{"formula": "CsLu2In3", "sg": "I4/mmm, tetragonal", "case": "(001)-oriented surface", "xc": "PBE", "work function [eV]": 1.90}